Calculated properties

r2SCAN meta-GGA run on willemite-II Si3N4, O(i) (q = 0) defect, 56-atom cell finished: calculated widest DOS gap near the Fermi level EF = 4.320 eV, calculated HOMO-LUMO gap = 4.320 eV; vs measured: undoped Si3N4 (amorphous): band gap 5.0 eV (298 K)
HSE06 hybrid DFT run on rock-salt CaS(001) surface, 8.5 Å film finished: E_vac − E_CBM = 1.85 eV
WC run on monoclinic ordered Hf0.5Ti0.5N (P2/m, #10), W(Ti) defect (site 2 of 2), 1 in 6 (remark: doubtful: it includes the strain energy of another functional's geometry) finished: substitution energy E_sub = 3.55 eV
DFT-LDA run on Ti2CTeSe (Cmcm) finished: calculated E_gap = 0.00 eV
DFT-LDA run on monoclinic ordered Hf0.5Zr0.5S2 (P2/m, #10), isolated sheet, 2 layers finished: valence band maximum below the vacuum level = 6.49 eV
DFT (PBE) run on VO2(R), In(V) defect, 1 in 8 finished: density of states within about 0.4 eV of the Fermi energy = 0.440 states/eV per atom, degree of spin polarisation around EF = 82.74 %, net magnetic moment of the simulation cell (spin only) = 5.999 μ_B, largest single-site spin moment (m_max) = 1.080 μ_B
r2SCAN+rVV10 run on Ga2Al4As2PSb3 (Pm), Si substituting for Ga (next to 1 As, 1 P and 2 Sb), 1 in 4 finished: calculated widest DOS gap near the Fermi level EF = 0.357 eV, calculated HOMO-LUMO gap = 0.000 eV
PBE+D3(BJ) run on rhombohedral MoS2, isolated sheet, 5 layers finished: calculated Eg (direct) = 1.470 eV
SevenNet-0 (machine-learned potential) run on CdMg3Zn2Se6 (P3m1) finished: average volume per atom = 26.4 Å3/atom
DFT (PBEsol) run on Rb2BrI (P4/mmm), Se substituting for I, 1 in 8 finished: substitution energy E_sub = 2.74 eV
PBE+D2 run on O1-NiO2, isolated sheet, 3 layers finished: energy of cleavage = 0.38 J/m2
DFT (PBE) run on tungsten molybdenum sulfide (W2MoS6), isolated sheet finished: E_vac − E_CBM = 4.09 eV
DFT-LDA run on hexagonal Ca3Ag3AsP2 (P-62m, #189) finished: ΔEf = -0.86 eV per atom
PBE+D3(BJ) run on monoclinic Ga2O3, V(Ga) (q = 0) defect (4-fold site), 30-atom cell finished: calculated widest DOS gap near the Fermi level EF = 1.966 eV, calculated HOMO-LUMO gap = 0.126 eV; vs measured: undoped Ga2O3 (C2/m): band gap 4.9 eV (direct)
rev-vdW-DF2 run on Ge2SSe (P21/m), sheet, 3 layers finished: energy of cleavage = 0.53 J/m2
DFT-LDA run on 2H-WTe2 (P63/mmc), sheet, 3 layers finished: E_vac − E_CBM = 3.97 eV